Computed values

[transition-state theory with Eckart tunneling on r2SCAN-D4//ωB97X-D3(BJ)] gas-phase ligand-exchange reaction Sc(N(CH3)2)3 + Si2H6 → ScH(N(CH3)2)2 + CH3N(CH3)SiH2SiH3 (remark: not checked against measurements; overstated, as the saddle lies below the reactants): log10 of the high-pressure-limit rate constant (cm³ molecule⁻¹ s⁻¹) at 100 °C = -17.3, log10 of the high-pressure-limit rate constant (cm³ molecule⁻¹ s⁻¹) at 200 °C = -15.2, log10 of the high-pressure-limit rate constant (cm³ molecule⁻¹ s⁻¹) at 300 °C = -14.0, log10 of the high-pressure-limit rate constant (cm³ molecule⁻¹ s⁻¹) at 400 °C = -13.3
[transition-state theory with Eckart tunneling on PW6B95-D3(BJ)//ωB97X-D3(BJ)] gas-phase proton-transfer ligand exchange between CrO2Cl2 and (CH3)2NNH2 forming CrO2(CH3N(CH3)NH)Cl + HCl (remark: the same calculation in ωB97M-V missed its lab check on rates; part of the path wasn't followed, so the barrier may be higher): log10 of the high-pressure-limit rate constant (cm³ molecule⁻¹ s⁻¹) at 100 °C = -19.2, log10 of the high-pressure-limit rate constant (cm³ molecule⁻¹ s⁻¹) at 200 °C = -18.5, log10 of the high-pressure-limit rate constant (cm³ molecule⁻¹ s⁻¹) at 300 °C = -18.0, log10 of the high-pressure-limit rate constant (cm³ molecule⁻¹ s⁻¹) at 400 °C = -17.6
[transition-state theory with Eckart tunneling on CCSD(T)//ωB97X-D3(BJ)] the gas-phase ligand exchange Ti(CH3)Cl3 + AlH(CH3)2 → TiHCl3 + Al(CH3)3 (remark: not checked against measurements; overstated, as the saddle lies below the reactants; its basis overbinds saddles with such heavy atoms, so the barrier is probably too low): log10 of the high-pressure-limit rate constant (cm³ molecule⁻¹ s⁻¹) at 100 °C = -15.0, log10 of the high-pressure-limit rate constant (cm³ molecule⁻¹ s⁻¹) at 200 °C = -15.1, log10 of the high-pressure-limit rate constant (cm³ molecule⁻¹ s⁻¹) at 300 °C = -15.1, log10 of the high-pressure-limit rate constant (cm³ molecule⁻¹ s⁻¹) at 400 °C = -15.2
[transition-state theory with Eckart tunneling on PW6B95-D3(BJ)//ωB97X-D3(BJ)] gas-phase ligand exchange Ni(tmeda)Cl2 + SiH2I2 → Ni(tmeda)ClI + SiH2ClI, tmeda: tetramethylethylenediamine (remark: not checked against measurements): log10 of the high-pressure-limit rate constant (cm³ molecule⁻¹ s⁻¹) at 100 °C = -20.1, log10 of the high-pressure-limit rate constant (cm³ molecule⁻¹ s⁻¹) at 200 °C = -19.4, log10 of the high-pressure-limit rate constant (cm³ molecule⁻¹ s⁻¹) at 300 °C = -18.9, log10 of the high-pressure-limit rate constant (cm³ molecule⁻¹ s⁻¹) at 400 °C = -18.5